Calculated properties

r²SCAN+rVV10 predicts that the etch step (*O)3SiF + HF(g) → (*O)2SiF2 + *OH (HF breaking the Si-O back bond) on amorphous SiO2 surface with 1.4 free OH/nm² (cleavage of the 1.65 Å bond of the Si initially coordinated by F at 1.58 Å and O at 1.63, 1.63 and 1.65 Å, cell area 1.45 nm²) (remark: one patch of a glass that a learned potential made; one site of one small amorphous model; other bonds change too; the surface is metastable, as it has a lower form) has a length of the newly formed Si–F bond in the product of 1.58 Å and a length of the newly formed O–H bond in the product of 0.96 Å.
r²SCAN+rVV10 gives the etch step (*Si)2(*SiH)Si(OH) + HF(g) + HF(g) → (*Si)2(*SiH)SiF + HF(g) + H2O(g) (HF replacing OH, with a second HF as the proton's relay) on Si(100) 2×1 with each dimer OH-capped on one atom and H-capped on the other, the OH-capped atoms all on the same side of the row (surface unit cell of 1.18 nm²) a length of the newly formed Si-F bond in the product of 1.62 Å.
r²SCAN+rVV10 gives the etch step (*N)2SiF2 + HF(g) → (*N)SiF3 + *NH (HF breaking the Si-N back bond, with a neighbouring group of the surface as the proton's relay; once the site has reacted with 1 HF) on amorphous Si3N4 with 4.3 NH2 and 4.3 NH per nm² (at the Si that starts bonded to F at 1.59, F at 1.60, N at 1.72 and N at 1.73 Å, whose 1.73 Å bond breaks, 1.16 nm² cell) (remark: its edge-sharing tetrahedra may be unusually reactive; one patch of a glass that a learned potential made; one site of one small amorphous model; the surface is metastable, as it has a lower form) a length of the newly formed Si–F bond in the product of 1.58 Å, a length of the new N-H bond in the product (shorter of two) of 1.01 Å and a length of the new N-H bond in the product (longer of two) of 1.01 Å.
r²SCAN+rVV10 predicts that the etch step (*Ge)2(*GeH)Si(OH) + HF(g) + H2O(g) → (*Ge)2(*GeH)SiF + H2O(g) + H2O(g) (HF replacing OH, with H2O as the proton's relay) on OH/H-terminated Si0.5Ge0.5(100) (OH on Si and H on Ge in each dimer, alternating sides of the row) (cleavage of the 1.66 Å bond of the Si initially coordinated by O at 1.66 Å and Ge at 2.39, 2.39 and 2.46 Å, cell area 1.22 nm²) (remark: one random arrangement of the alloy) has a length of the newly formed Si–F bond in the product of 1.61 Å.